Computed values

R-3c IrF3(10-14) on Ia-3 Lu2O3(110); r2SCAN+rVV10 with HSE06 band edges; valence band offset ΔE_v (positive if lower in the substrate): 1.10 eV; conduction band offset ΔE_c (positive if lower in the substrate): -1.39 eV
Re(0001) on LaInO3(100) (orthorhombic perovskite structure); r2SCAN+rVV10; interfacial spacing d: 1.25 Å
zirconium(101̄0)/triclinic HZO(101) [baddeleyite (-101)] Schottky contact; r2SCAN+rVV10 with HSE06 band edges (remark: this method failed a lab check: a barrier's change between two metals on one substrate); n-type SBH: 0.80 eV; p-type SBH: 4.57 eV
interface of PbSnₓTi₁₋ₓO₃ (x = 0.5) with lanthanum gallate grown on LaGaO₃(001); a dielectric-dependent hybrid + SOC (remark: this method failed a lab check: barrier for electrons); conduction band offset ΔE_c (positive if lower in the first layer): 1.773 eV
gallium nitride covered by a-Al₀.₅Y₀.₅O₁.₀₉N₀.₂₇; dielectric-dependent PBE0 (remark: a learned potential made the glass); calculated dielectric film band gap (E_g): 4.893 eV
oxygen in an interstitial site at the interface of a NiSi₂(111) film on Si(111) with type-B orientation, impurity sheet density 1.95×10¹⁴ cm⁻²; r2SCAN (remark: an idealized interface; this method failed its lab check); segregation energy from bulk Si: 0.11 eV; E(solute at interface) − E(solute in bulk NiSi₂): -1.40 eV; partition energy in NiSi₂ relative to Si: 1.51 eV; n-SBH shift relative to the undoped interface: -0.02 eV
interstitial Cl at the Si₀.₅Ge₀.₅/Si(110) interface, impurity sheet density 1.19×10¹⁴ cm⁻²; r2SCAN (remark: the alloy is an ordered stand-in); ΔE (main interface site → interstitial site in Si interior): 0.19 eV; interstitial site energy at the interface, referenced to the main interface site: 0.00 eV; relative energy of an interstitial in the bulk of Si₀.₅Ge₀.₅ (main interface site as zero): -0.02 eV
MoₓW₁₋ₓTe₂ (x = 0.25)/MoTeS van der Waals heterostructure; r2SCAN+rVV10 (remark: unreliable, as it has next to no gap); interlayer adhesion energy: 18.08 meV/Å^2; vdW gap width: 3.56 Å; interface dipole barrier: -0.225 eV
largely disordered yttrium/a-Al₂O₃ interface, with 4.5 O/nm² at the interface; r2SCAN with HSE06 band edges (remark: a learned potential made the glass; doubtful); p-type SBH: 5.17 eV
Mo dopant on the interfacial Ti site of the TiSi(010)/Si(110) contact, impurity sheet density 1.59×10¹⁴ cm⁻²; HSE06 (remark: an idealized interface; the same calculation in r2SCAN failed its lab check); Schottky barrier height for electrons: 0.41 eV; Schottky barrier height for holes: 0.74 eV
N-terminated tungsten carbide-type tantalum nitride (101̄2)–osmium(0001) interface; r2SCAN+rVV10; work of separation W_sep: 3.08 J/m2; work of adhesion (lesser of the work of separation and twice the metal surface energy): 3.08 J/m2; wetting angle: 99 degrees; interfacial spacing d: 1.66 Å
Ir on ZnSe(001); r2SCAN with HSE06 band edges (remark: this method failed a lab check: a barrier's change between two contacts on one III–V crystal; this method failed a lab check: a barrier's change between two nitrides or other such compounds on Si or Ge); n-type SBH: 1.57 eV; p-type SBH: 0.72 eV
I-4 Ni3P(110) on Pm-3m TmTl(110); r2SCAN+rVV10; work of separation W_sep: 2.65 J/m2; shortest distance across the interface: 2.61 Å; ΔΦ (film relative to the substrate): 0.98 eV
1L-WS₂ with a cubic zirconia(111) overlayer; r2SCAN+rVV10 (remark: it rests on a soft mode; an idealized interface; this method failed its lab check); static (relaxed-ion) inverse interfacial capacitance: 9.5 m²/F; added EOT (electronic + ionic response): 3.3 Å
Zr(0001) on TeO2(101) (paratellurite structure); r2SCAN+rVV10 (remark: the interface didn't stay intact; this method failed its lab check); work of separation W_sep: 6.45 J/m2; work of adhesion (lesser of the work of separation and twice the metal surface energy): 3.90 J/m2; wetting angle: 0 degrees
cubic strontium zirconate (110)/tin selenide (100) (Pnma); r2SCAN+rVV10 with HSE06 band edges; valence band offset ΔE_v (positive if lower in the substrate): -2.76 eV; conduction band offset ΔE_c (positive if lower in the substrate): 1.11 eV